First-principles data

clean Si(001)-2x1, reaction GeH2(g) → GeH2* (addition to dangling bonds; the Ge atom bridges the two sites) at neighbouring atoms of two dimers in one row (bare Si and bare Si), 2.36 nm² slab cell; transition-state theory on rev-vdW-DF2//r2SCAN+rVV10 (remark: r2SCAN+rVV10 missed its lab check on barriers; a barrierless path may exist; a lower path may exist; a state with two lone dangling bonds may have a lower, spin-polarized form); log10 of the rate constant of crossing the barrier in s⁻¹ (from the adsorbed state, 400 °C): 6.8; log10 of the rate constant of crossing the barrier in s⁻¹ (from the adsorbed state, 600 °C): 8.2; log10 of the rate constant of crossing the barrier in s⁻¹ (from the adsorbed state, 800 °C): 9.0; log10 of the rate constant of crossing the barrier in s⁻¹ (from the adsorbed state, 1000 °C): 9.6
α-cristobalite SiO₂(101) with 4.9 Q³ silanols/nm², Hf atom (in C8H22HfN3; bonded to 3 N, and to 2 O of the surface) of the adsorbed product of the step O-Hf(NEt2)3* + NH3 → O-Hf(NH2)(NEt2)2* + HNEt2 (earlier: Hf(NEt2)4 binds at O-H and loses NEt2 as HNEt2), areal coverage of 0.61 per square nanometer; PBEsol ΔSCF on r2SCAN+rVV10 geometries (remark: its lab check passed, but had no case like this; its calibration, in a metal, may not carry over; the product may have lower forms; less sure for a transition metal in a compound); core-level Hf 4f7/2 binding energy (from the vacuum level of the adsorbate-free surface, calibrated to one measured line): 20.68 eV
amorphous In-Ga-Zn oxide (In:Ga:Zn = 5:1:3), O atom (bonded to 3 In and 1 Zn; 3.83 Å from the defect) at an O vacancy (charge +2; the missing O was bonded to 2 In and 1 Zn; nearest metals Zn at 2.0 Å, In at 2.4 Å, In at 2.5 Å, In at 3.4 Å and In at 3.5 Å); DFT (r2SCAN) (remark: such values missed their lab check; a learned potential made the glass); quadrupole coupling C_Q of ¹⁷O: -1.63 MHz; field-gradient asymmetry η: 0.66
the aqueous cleavage of the Ge-Si bond of GeH2(OH)-SiH3 (a cluster model of SiGe) by water, 3 further explicit waters, in pure water, direct path with no adduct; ωB97M-V/SMD//B3LYP-D4 (remark: this method missed its lab check; in ωB97M-V/SMD it lies below a neighboring minimum, so is no barrier from that side); Gibbs energy of the second transition state relative to the separated reactants (2 H transfers, 25 °C): 148.6 kJ/mol
dangling bond on Si back-bonded to one Ge, one O and one Si near the interface between SiO₂ and Si₀.₅Ge₀.₅(001) strained to the Si lattice, 0.7 Å into the Si0.5Ge0.5 from interface 2, total charge 0, reaction: Si• + H2O → Si-OH + H; RPBE (remark: one path at one site in one model; the released atom ends up bonded, not free; not checked against measurements); forward barrier: 0.15 eV
InGaZnO4 [P2/m], W on In's site next to interstitial O, Ga and Zn ordered in rows, charge +1, on the In site with 6 O at 2.17 to 2.23 Å, atom: O with 1 W at 1.99 Å, 2 In at 2.08 Å and 4 O at 2.29 to 2.39 Å, part of the defect; r2SCAN ΔSCF (remark: such values missed their lab check); core-level O 1s binding-energy shift (relative to the mean over O's sites in the perfect crystal): -0.09 eV; initial-state part of the O 1s shift (relative to the mean over O's sites in the perfect crystal): 0.22 eV; final-state (screening) part of the O 1s shift (relative to the mean over O's sites in the perfect crystal): -0.31 eV
β-silicon carbide, Si vacancy, total spin moment of 1 μB in the +1 charge state and 0 μB in the 0 charge state; hybrid DFT (HSE06) (remark: the same atoms are lower as another defect; may be a broken-symmetry spin state; the spin is unsure; such values missed their lab check); relaxation energy (charge +1, from the geometry of charge 0): 0.19 eV; Huang Rhys factor (charge +1, from the geometry of charge 0): 2.7; effective phonon energy (charge +1, along the +1/0 configuration coordinate): 53 meV; relaxation energy (charge 0, from the geometry of charge +1): 0.25 eV; Huang Rhys factor (charge 0, from the geometry of charge +1): 3.4; effective phonon energy (charge 0, along the +1/0 configuration coordinate): 61 meV
reaction NH* → H* + N* on N-terminated ε-TaN(10-11); optB88-vdW//rev-vdW-DF2 (remark: the same calculation in rev-vdW-DF2 missed its lab check); activation barrier from the adsorbed reactant: 1.62 eV
Au5 Ba1 [P6/mmm, #191], r2SCAN-optimized geometry; DFT (r2SCAN); mean Fermi velocity: 8.53 ×10⁵ m/s
bare Mo(110) versus amorphous SiO2 with 4.1 OH per nm², initial uptake of bis(tert-butylimido)bis(dimethylamido)molybdenum after the inhibitor 3-hexyne (100 Pa; a layer with a one-molecule gap in each cell wherever it stays), precursor at 10 Pa; transition-state theory on r2SCAN+rVV10 (no better than guessing on published processes) (remark: this method missed its lab check on sticking probabilities; first steps on ideal surfaces, not a film's selectivity; one patch of a glass that a learned potential made; the slab has a lower form; this approach missed its lab check on selectivity; uptake on Mo(110) is rough; uptake on SiO2 may be too high); log10 of the uptake rate on Mo(110) over that on SiO2 (150 °C): -31.5; log10 of the uptake rate on Mo(110) over that on SiO2 (250 °C): -27.7; log10 of the uptake rate on Mo(110) over that on SiO2 (350 °C): -25.0
dissociative electron attachment to gas-phase C₂H₅F yielding CH₃CHF⁻ + H, parent molecule: fluoroethane; ωB97M-V//ωB97X-D3(BJ) (remark: not checked against measurements); thermochemical threshold energy at 0 K: 4.09 eV
Ta at the coincidence interface of Ru(0001) with Ta-terminated WC-type TaN(0001), 1 solute per 1.01 nm², 16:13 surface unit cell match, twist angle 13.9°, TaN strain 2.2% and 2.2%; RPBE (remark: not checked against measurements; an idealized interface, with no sites tried inside the TaN); segregation energy from a substitutional site in bulk Ru (negative if bound) (most stable site): -0.20 eV
HfO₂ with the monoclinic P21/c structure and 6.25% cationic substitution by Si, Hf₃₀Si₂O₆₄ SQS supercell, one configuration, matched to the polar phase's (001) plane at -2% biaxial strain, own lowest-energy orientation; DFT-PBEsol (remark: not checked against measurements); mean static permittivity (at fixed strain): 18.3; static permittivity normal to the film (at fixed strain, with its long axis along the film's normal and its twofold axis in the film's plane): 15.6; mean optical permittivity: 4.93; lowest principal static permittivity (at fixed strain): 15.5; middle principal static permittivity (at fixed strain): 19.3; highest principal static permittivity (at fixed strain): 20.1
surface reaction between Al(CH₃)₃* and RhCl(PF₃)₂* giving Al(CH₃)₃Cl* and Rh(PF₃)₂* on rhodium (111); rev-vdW-DF2 (remark: this method puts whole depositions too far uphill; a pose with a barely broken bond is lower); reaction energy (each species adsorbed separately): 1.27 eV
atomic oxygen incorporated interstitially just below the (111)-oriented Cu surface, 2.0 O atoms/nm², lowest-energy site within 2.15 Å below the surface; rev-vdW-DF2 (remark: this method missed its lab check on pure metals); absorption energy (O taken from gaseous H2O minus H2, negative if exothermic): 2.06 eV; energy relative to O on the surface: 1.39 eV
Sn_3 adsorbed on NH-for-N substituted TiN(111) (the next N layer fully replaced by NH), lowest-energy 3D or upright configuration; r2SCAN+rVV10 (remark: an idealized termination); shortest Sn-Sn distance within the cluster: 2.78 Å; shortest distance to a surface H atom: 2.78 Å; net Bader charge on the cluster: -0.35 e; net Hirshfeld spin moment on the cluster: 1.1 μB; adhesion energy against the free cluster frozen in this shape (positive if bound): 0.96 eV
gallium antimonide (GaSb) [F-43m, #216], Al on Ga's site at the intrinsic stacking fault on (111), in the q = 0 charge state; HSE06 on r2SCAN geometries (remark: not checked against measurements); segregation energy (on the site nearest the fault plane, negative if bound): -0.011 eV
charge-compensated Sm-doped tetragonal HfO₂ (P42/nmc) with Sm on 12.5% of cation sites and vacancies on 3.12% of O sites, fully relaxed, single Hf₂₈Sm₄O₆₂ SQS; DFT (LDA) (remark: not checked against measurements; the tetragonal cell is distorted, and is tetragonal only on average; nearer to cubic than to tetragonal); mean optical permittivity: 5.10
the gas-phase reaction HfCl4 + Si(OH)(OSiH3)3 → Hf(OH)Cl3 + SiCl(OSiH3)3, second reactant: a molecular model of a lone silanol; surface modeled: silica; ωB97X-D3(BJ); Hf-Cl distance (reacting bond in the first reactant): 2.31 Å; Hf-Cl Mayer bond order (reacting bond in the first reactant): 1.17; Hirshfeld charge on the Hf in the first reactant: 0.66 e; Si-O distance (reacting bond in the second reactant): 1.63 Å; Si-O Mayer bond order (reacting bond in the second reactant): 1.34; Hirshfeld charge on the Si at the reaction site in the second reactant: 0.61 e
gaseous BiI2, name: bismuth diiodide; ωB97M-V//ωB97X-D3(BJ); Bi 6p share of the orbital emptied by vertical ionization: 73 %; I 5p share of the orbital emptied by vertical ionization: 25 %; root-mean-square radius of the orbital emptied by vertical ionization: 2.1 Å
bare m-HfO₂(-111) surface, ligand transfer O* + SOCl2 → O-SOCl* + Cl*, which hands Cl to a top Hf atom (originally bonded to 6 O), lateral cell area of 1.31 nm²; ωB97M-V//r2SCAN+rVV10 (remark: not checked against measurements); adsorption energy before reaction (negative if bound): -1.26 eV
an O vacancy with added H near the interface of HfO2/SiO2 on Si0.75Ge0.25(001) strained to Si, 0.1 Å into the amorphous SiO2 from interface 1, the upper (001) face of Si0.75Ge0.25 against SiO2; TASK (remark: one site in one model; the same calculation in HSE06 missed its lab check); transition level above valence band of Si0.75Ge0.25 (+1/-1): 0.41 eV
fifth transition state in the aqueous cleavage of the Si-N bond of Si(CH3)(NH2)2-NHSiH3 (a cluster model of SiCN) by HF, 3 further explicit waters, etchant at 1 mol/L, associative path; at this point: H transfer; B3LYP-D4/C-PCM; Si-N distance (bond to the leaving group): 1.943 Å; magnitude of the imaginary frequency: 992 cm-1
a-InGaZnO (In:Ga:Zn = 1:3:6), O atom (bonded to 4 Zn; 3.85 Å from the defect) at interstitial H (charge +1; as a hydroxyl; nearest metals Ga at 2.3 Å, Zn at 2.5 Å, In at 2.6 Å, In at 2.9 Å and Ga at 2.9 Å); DFT (r2SCAN) (remark: such values missed their lab check; a learned potential made the glass); quadrupole coupling C_Q of ¹⁷O: -1.49 MHz; field-gradient asymmetry η: 0.89
gas-phase reaction WCl5 + Si(OH)(CH3)(OSiH3)2 → W(OSi(CH3)(OSiH3)2)Cl4 + HCl, second reactant: a molecular model of a silanol beside a methyl; surface modeled: a low-k organosilicate; r2SCAN-D4//ωB97X-D3(BJ) (remark: not checked against measurements; strong spin-orbit coupling is left out); reaction enthalpy at 298 K: -50.4 kJ/mol
gallium dangling bond back-bonded to three nitrogen atoms near the interface of HfO₂ with the (0001) surface of GaN, 0.7 Å into the GaN from interface 1, the Ga face, (0001), of GaN against HfO2, total charge 0, reaction: Ga• + H2 → Ga-H + H; LC-ωPBE (remark: one path at one site in one model; the end was held apart, and is no minimum; the released atom ends up bonded, not free; not checked against measurements); reaction energy (final less initial state): 0.73 eV
CHC* → CH* + C* on I-precovered Ru(0001) (5.9 I/nm²), simulation cell of 1.02 nm² in the surface plane; RPBE//rev-vdW-DF2; activation barrier from the adsorbed reactant: 1.15 eV; reverse activation barrier from the separately adsorbed products: 1.40 eV; energy of the transition state less that on the clean surface, both relative to the gas: 1.40 eV
polar orthorhombic (Pca21) HfO2 with Ti on 6.25% of the cation sites, (001) film at -1% biaxial strain, one quasi-random Hf30Ti2O64 cell, uniform polarization reversal with oxygen crossing the cation planes, through Pbcm; HSE06 on r2SCAN+rVV10 geometries (remark: not checked against measurements); switching barrier: 171.6 meV per formula unit
a-InGaZnO (In:Ga:Zn = 5:1:6), In atom (bonded to 5 O; 3.91 Å from the defect) at an O vacancy holding one H (charge +1; as H on metal; the missing O was bonded to 2 In and 2 Zn; nearest metals Zn at 1.9 Å, In at 2.0 Å, In at 2.2 Å, Zn at 2.4 Å and Zn at 3.0 Å); HSE06 on r2SCAN geometries (remark: such values missed their lab check, which had only other elements; a learned potential made the glass); quadrupole coupling C_Q of ¹¹⁵In: -337 MHz
the reaction cyclo[CCH(O)CH2CH2CHCHCH2CH2]* → cyclo[CCH(O)CH2CH2CCHCH2CH2]* + H* on Ir(111); rev-vdW-DF2 (remark: not checked against measurements); reaction energy (each species adsorbed separately): -0.54 eV
gaseous SnMeF2, name: difluoro(methyl)tin; binary-encounter-Bethe (BEB) theory on Hartree-Fock orbitals with an ωB97M-V threshold (remark: not checked against measurements); total electron-impact ionization cross section at 70 eV: 7.57 Å²; total electron-impact ionization cross section at 100 eV: 7.69 Å²; total electron-impact ionization cross section at 200 eV: 6.52 Å²; total electron-impact ionization cross section at 500 eV: 4.04 Å²; total electron-impact ionization cross section at 1000 eV: 2.51 Å²
the gas-phase dissociative ionization e⁻ + InBr3(CO) → InBr3⁺ + CO + 2 e⁻; ωB97M-V//ωB97X-D3(BJ) (remark: not checked against measurements); thermochemical threshold energy at 0 K: 10.47 eV